Computed values

Pb5S2SeTe2 (#107) | DFT-PBEsol | formation enthalpy: -0.42 eV/atom
Hf3TaCu4 (P4/mmm) | AM05 (remark: doubtful: it includes the strain energy of another functional's geometry) | formation enthalpy: -0.01 eV/atom
MgCd7O8 (Cm) | DFT-r2SCAN | formation enthalpy: -1.39 eV/atom
Ca3Ga2O6 (#139) | DFT-PBEsol | formation enthalpy: -2.54 eV/atom
LaPtAuGa2 (#129) | DFT-r2SCAN | formation enthalpy: -0.96 eV/atom
Sc3AgZn2 (P-3m1) | MS-B86bl | formation enthalpy: -0.39 eV/atom
Au2Pt7 (#162) | DFT-HSE06 | formation enthalpy: 0.04 eV/atom
BaRa2Sc3Si3H3 (R3) | DFT-PBEsol (remark: doubtful: it relaxed to a cell whose proportions differ from the given one's by over 8%) | formation enthalpy: -0.42 eV/atom